DFT results

Calculations on *SiCl₃CH₃ → *CH₃ + *SiCl₃ on the Si-terminated (110) facet of Mo₅Si₃ with harmonic transition-state theory on optB88-vdW//rev-vdW-DF2 (remark: the same calculation in rev-vdW-DF2 missed its lab check on barriers; a lower path, on which other bonds change too, may exist; only an estimate, as no saddle converged) yield a log10 of the forward rate constant in s⁻¹ (200 °C) of -2.2, a log10 of the forward rate constant in s⁻¹ (300 °C) of 0.3, a log10 of the forward rate constant in s⁻¹ (400 °C) of 2.0, a log10 of the backward rate constant in s⁻¹ (300 °C, per site at unit coverages) of -3.6 and a log10 of the reaction probability per collision from the gas (300 °C) of -11.6.
With r2SCAN meta-GGA, we obtain for a Ga atom (bonded to 4 O; 2.71 Å from the defect) at an O vacancy with one H 4.1 Å away (charge -1; as H on metal; the missing O was bonded to 3 In and 1 Ga; the metals nearest to the vacant site are In at 1.6 Å, In at 1.7 Å, In at 2.5 Å, In at 3.3 Å and In at 3.4 Å) in amorphous In-Ga-Zn oxide (In:Ga:Zn = 4:1:1) (remark: not checked against measurements; a learned potential made the glass; it may ionize in a larger cell; metals trap two of the electrons, and in HSE06 such forms are almost never as stable as charge +1; without the cell's charged background, about 0.2 eV higher per unit of positive charge; with the core hole its sign may differ) an initial-state Ga 1s binding-energy shift (relative to its element's mean in the defect-free film) of -0.66 eV and an initial-state Ga 1s binding-energy shift (relative to the same atom without the defect) of -0.65 eV.
With r²SCAN+rVV10, we obtain for an unsupported (001) nanosheet comprising 6 cationic layers of m-Hf₀.₅Zr₀.₅O₂ (P21/c) (Hf and Zr in alternate planes, 2×1 cell, bare, doped with 2 Y for Hf and 1 O vacancy per 53 Å² cell, dopants in the middle layers) (remark: not checked against measurements) a solution energy (taking up bixbyite Y2O3 and giving off monoclinic HfO2) of 0.553 eV per Y.
Calculations on the etch step (*C)SiF3 + HF(g) + H2O(g) → *CH + H2O(g) + SiF4(g) (HF breaking the last Si-C back bond, with H2O as the proton's relay; once the site has reacted with 2 HF) on 4H-SiC(0001), with one H on each top Si atom (0.98 nm² cell) with r²SCAN+rVV10 (remark: may include the relief of strain in an etched pit; on the hexagonally stacked one of this polytype's two terraces) yield a zero-point correction to the reaction energy (from the separated reactants to the separated products) of 0.08 eV.
Calculations on a vacuum-separated ZrO₂ (100) slab containing 8 cation planes and constructed from the tetragonal structure (space group P42/nmc) (indexing cell: 3.6 × 3.6 × 5.2 Å, adsorbate: O (as peroxide), coverage per face: 3 O per 37 Å² cell) with r²SCAN+rVV10 (remark: not checked against measurements; it may have no barrier to the lower form; only metastable) yield an effective coordination number in cation layer 7 (counted from the face with the higher vacuum level) of 6.7 and an effective coordination number in cation layer 8 (counted from the face with the higher vacuum level) of 7.1.
Calculations on Co substituting for Cu at the coincidence interface of Al-terminated θ-CuAl2(001) with Ti(0001) (1 solute per 1.08 nm², 3:15 surface unit cell match, twist angle 15°, Ti strain 0.1% and -3.6%) with RPBE (remark: not checked against measurements; an idealized interface, with no sites tried inside the Ti; the partner has distorted; the interface was relaxed in a higher electronic state) yield a segregation energy from a substitutional site in bulk CuAl2 (negative if bound) (most stable site) of -0.01 eV.
Calculations on the reaction CH3CH2I* → CH2CH2I* + H* on Ru(0001) precovered with 1.3 cod per nm² (1.59 nm² cell, cod: 1,5-cyclooctadiene) with harmonic transition-state theory on RPBE//rev-vdW-DF2 (remark: the saddle is mainly another motion than the bond's breaking; may be too fast, as any rise to the separated fragments isn't counted; a reactant or product has no intact minimum; further bonds break past the saddle) yield a log10 of the forward rate constant in s⁻¹ (200 °C) of 12.1, a log10 of the forward rate constant in s⁻¹ (300 °C) of 12.3 and a log10 of the forward rate constant in s⁻¹ (400 °C) of 12.4.
Calculations on the band of the Si-O stretch of O bonded to Mo and Si (mixed with the Si-O stretch of OH bonded to Si; Mo-O stretch of O bonded to Mo and Si; one mode per cell) at the reacting site after the step O-MoCl4* + N2H4 → O-MoCl3(NHNH2)* + HCl (earlier: MoCl5 binds at O-H and loses Cl as HCl) on alpha-cristobalite SiO₂ (101) surface carrying 4.9 × 10¹⁴ single silanols/cm² (cell area 1.6 nm²) with rev-vdW-DF2 (remark: the product may have lower forms) yield a mean length of the stretching bonds of 1.643 Å.
Calculations on interstitial H near the HfSiO₄/Si(001) interface (0.1 Å into the amorphous HfSiO4 from interface 2, the lower (001) face of Si against HfSiO4, bonded to 2 Si at charge +1, bonded to 1 Si at charge -1) with r2SCAN meta-GGA (remark: one site in one model; shallow levels aren't counted) yield a stable charge with the Fermi level at the VBM of Si of 1 e and a stable charge with the Fermi level at the CBM of Si of -1 e.
With r²SCAN with semicore states, we obtain for a Zn atom (bonded to 4 O at 1.95 to 2.02 Å) (the higher in coupling of 2 such) in amorphous indium zinc oxide with an atomic In:Zn ratio of 1:2 (melt-quench model no. 7, without defects) (remark: such values missed their lab check; a learned potential made the glass) a quadrupole coupling C_Q of ⁶⁷Zn of 10.0 MHz.
Calculations on the reaction of HF with Ti(OH)₃–OTi(OH)₃ (model compound for TiO₂) that cleaves the Ti–O linkage in aqueous solution (etchant at 1 mol/L, no additional explicit waters, path with prior binding of the new group to the metal) with ωB97M-V/C-PCM//B3LYP-D4 (remark: this method missed its lab check; the metal has fewer neighbors than in many solids, so may react far more easily than its film; the metal may hold too few waters; ωB97M-V's barriers on metals are below measured ones; forms with a further bridge, which can be much lower, were left out) yield a Gibbs energy barrier at 25 °C (largest rise from the reactants or any minimum reached first) of 85.8 kJ/mol and a log10 of the Eyring rate per bond in s⁻¹ (25 °C, 1 mol/L of etchant) of -2.2.
With HSE06 on r²SCAN+rVV10 geometries, we obtain for antipolar orthorhombic ZrO₂ (Pbca) with 6.25% of the cations replaced by Y and 3.12% of the anions by Cl (zero pressure, one Zr₃₀Y₂O₆₂Cl₂ SQS) (remark: not checked against measurements) a highest filled level relative to the polar Pca21 phase's (aligned at the anions) of -0.06 eV and a lowest empty level relative to the polar Pca21 phase's (aligned at the anions) of -0.14 eV.